{"compound": "monoclinic Hf5 N6 Ti1", "space_group": "P2/m", "system": "substitutional oxygen on the nitrogen site (site 4 of 4), 1 in 12", "method": "optB88-vdW", "density of states within about 0.4 eV of the Fermi level [states/eV per atom]": 0.336}
{"compound": "Au2Sn3", "space_group": "P63/mmc", "system": "(0001) surface, 19.7 Å film", "method": "SG4", "surface energy [J/m2]": 0.65}
{"compound": "triclinic Al15 Ga6 P19 Si2", "space_group": "P1", "system": "far pair", "method": "optPBE-vdW", "remark": "doubtful: it includes the strain energy of another functional's geometry", "interaction energy of the pair (negative for attraction) [eV]": -0.255}
{"compound": "KScRu2O6", "space_group": "Imm2", "method": "DFT-PBEsol", "remark": "doubtful", "formation energy [eV/atom]": -1.66}
{"compound": "rhombohedral N2 V3", "space_group": "R-3c", "system": "neutral nitrogen self-interstitial, 40-atom cell", "method": "DFT-PBEsol", "density of states within about 0.4 eV of the Fermi level [states/eV per atom]": 0.709}
{"compound": "tetragonal Mo4 Nb1 (101)", "space_group": "I4/m", "system": "8.6 Å film", "method": "DFT (r2SCAN)", "mean distance to the nearest neighbour [Å]": 2.598, "distance between the film's outermost nuclei [Å]": 7.658, "shortest distance between two atoms [Å]": 2.543}
{"compound": "monoclinic Au5 Co2 Fe2 Ni3", "space_group": "Cm", "method": "hybrid DFT (HSE06)", "calculated band gap [eV]": 0.00}
{"compound": "Fr2SnI4", "space_group": "I4/mmm", "system": "(001) surface, 9.6 Å film", "method": "DFT-PBEsol", "electron affinity [eV]": 3.28}